{"compound": "Ge2S3Te", "space_group": "Pmn21", "method": "rev-vdW-DF2", "remark": "doubtful: it relaxed to a cell whose proportions differ from the given one's by over 8%", "density of states within about 0.4 eV of the Fermi level [states/eV per atom]": 0.320}
{"compound": "Y2ZrTaAs2", "space_group": "Immm", "method": "LAK", "density of states within about 0.4 eV of the Fermi level [states/eV per atom]": 0.716}